First-principles data

r2SCAN+rVV10 run on Y2BiO2 (100) [Cmce, #64] finished: WF = 4.65 eV
r2SCAN+rVV10 run on Cs2MgCdBr6 [Fm-3m, #225] finished: formation enthalpy = -1.68 eV/atom
r2SCAN+rVV10, harmonic run on As2SeS2 [Pmn21] finished: lowest zone-centre optical mode frequency calculated with r2SCAN (negative if imaginary) = 39 cm-1, highest zone-centre mode frequency from r²SCAN, neglecting LO–TO splitting = 381 cm-1, minimum r2SCAN phonon frequency at cell-doubling zone-boundary points (negative if imaginary) = 13 cm-1, most negative vibrational frequency with the r2SCAN meta-GGA (0 if all frequencies are real) = 0 cm-1, maximum phonon wavenumber at the r2SCAN level = 386 cm-1, mean vibrational frequency from the r²SCAN functional = 189 cm-1
isotropic Eliashberg theory in r2SCAN run on TiAl4C4 [P-3m1, #164], spin-orbit: if heavy finished: isotropic Eliashberg Tc (r2SCAN, SOC-corrected where applicable) = 0.0 K
r²SCAN run on Nb12GaGe3 [Fm-3, #202] finished: formation enthalpy = -0.31 eV/atom
r²SCAN run on Sr2TiTaO6 (111) [Fm-3m, #225] finished: E_surf = 1.56 J m-2
r²SCAN run on Fe5Ga [Cmmm] finished: bulk modulus = 150 GPa
HSE06 run on InAlTe2 [I-42d] finished: calculated band-gap energy = 1.64 eV
AMSET without the carriers' screening of phonons (r2SCAN's bands fitted to HSE06's, with spin-orbit coupling) run on Au3TaTe4 [P-43m, #215], temperature: 600, bands: hse06, carriers: electrons, doping: 19 finished: S (AMSET, ne = 10¹⁹ cm⁻³, T = 600 K) = -603 μV K⁻¹, maximum n-type power factor at 600 K (AMSET) = 25.6 μW/(cm K²), n-type PF_max at 600 K (AMSET, best axis) = 25.6 μW/(cm K²), n-type power factor anisotropy at 600 K (AMSET, best-axis peak over worst-axis value at the same doping) = 1.0, zT_max (n-type, 600 K, assumed κ_lat) = 1.10
r2SCAN, for the best-conducting or the mean polarisation run on Ca3LaO4 [R-3m, #166] finished: photon energy at which the interband ε2 reaches 1 for the best-conducting or the mean polarization = 1.22 eV, Epl of the lowest plasmon mode (best-conducting or average polarization) = 1.82 eV
r2SCAN+U, with HSE06's ε∞ run on Na4Li2Fe3(PO4)4 [P-1] finished: maximum phonon frequency ω_max at Γ (with NAC) = 1143 cm-1, Pekar factor 1/ε∞ − 1/ε_0 = 0.296
strained cells' stresses (r2SCAN) run on Ag2HgSiTe4 [I-4], temperature: 600, bands: hse06, carriers: holes, doping: 19 finished: longitudinal modulus used as AMSET input = 63 GPa